According to MEAM (force field), the (001) surface plane of Mn$_2$Co intermetallic (space group I4$_1$/amd) (10.4 Å thick film) (remark: not the ground state) has a surface energy γ of 1.81 J/m².
According to DFT (r2SCAN), the neutral point defect $\mathrm{V_{Ga}}$ in Sc$_2$AgGa$_2$ intermetallic (space group P4/mbm) (30 atoms per supercell) has a mean radial shift ⟨Δr⟩ of the defect's first neighbours (negative if inward) of -0.029 Å and a maximum atomic displacement in the host lattice of 0.367 Å.
At the hybrid DFT (HSE06) level, a neutral Ge vacancy (10-fold site) in Ti2SiGe3 (space group C222) (36-atom cell) shows an electronic density of states near the Fermi level (within about 0.4 eV) of 0.355 states/eV per atom.
At the mBEEF level, the neutral point defect $\mathrm{V_{Ir}}$ in Mg$_6$Ir intermetallic (space group Cmcm) (42 atoms per supercell) shows an electronic density of states near the Fermi level (within about 0.4 eV) of 0.420 states/eV per atom.
At the hybrid DFT (HSE06) level, MnCoFe$_6$Ni$_{16}$ intermetallic (space group Cmmm) shows a formation enthalpy of -0.21 eV atom⁻¹.
At the DFT (LDA) level, ordered Ba$_{0.5}$Sr$_{0.5}$Tl$_2$S$_2$ (space group P2/m) shows a directionally averaged hole effective mass (harmonic mean) of 0.350 m₀.
According to DFT (PBEsol), the point defect $\mathrm{Cd_{Ca}}$ in calcium hafnium nitride (CaHfN$_2$) (space group R$\bar{3}$m) (site fraction 1/16) has a substitution energy E$_{sub}$ of 3.21 eV.
According to vdW-DF2, zirconium molybdenum germanide (Zr$_2$Mo$_3$Ge$_4$) (space group P2$_1$/c) (remark: doubtful: it includes the strain energy of another functional's geometry) has a formation enthalpy of -0.10 eV atom⁻¹.